* rhombohedral SrB2PtO6 [No. 148], at 6 GPa: DFT-PBEsol (remark: without LO-TO splitting) highest phonon wavenumber at q = 0 (without LO–TO splitting) 1296 cm-1